Calculated properties

InScYN3 [Imm2], (010) surface plane, slab thickness = 9.5 Å by DFT-PBE → surface energy 0.87 J/m2
α-Ti [P63/mmc], (10-10) surface plane, slab thickness = 12.7 Å by DFT-PBEsol (remark: doubtful: it includes the strain energy of another functional's geometry) → surface energy 2.21 J/m2 [observed: Ti (P63/mmc): mean surface energy 1.7 J/m²]
D022 Al3Nb [I4/mmm], (100) surface plane, slab thickness = 3.8 Å by DFT-PBE (remark: doubtful: it includes the strain energy of another functional's geometry) → surface energy 2.10 J/m2
Ruddlesden-Popper Ba2PbO4 [I4/mmm], (001) surface, 6.6 Å film by DFT (LDA) (remark: doubtful: it includes the strain energy of another functional's geometry) → surface energy 0.85 J/m2
Ga2Zr3 [P4/mbm], (100) surface plane, slab thickness = 10.9 Å by DFT-PBE (remark: doubtful: it includes the strain energy of another functional's geometry) → surface energy 2.06 J/m2
AlInN2 [I-42d], (110) surface plane, slab thickness = 6.6 Å by DFT (LDA) → surface energy 2.10 J/m2
Ta2O5 [Cmmm], (010) surface, 19.5 Å film by DFT (r2SCAN) (remark: doubtful: it includes the strain energy of another functional's geometry) → surface energy 0.79 J/m2
NbTa2C3 [Immm], (001) surface plane, slab thickness = 9.4 Å by DFT (r2SCAN) → surface energy 3.51 J/m2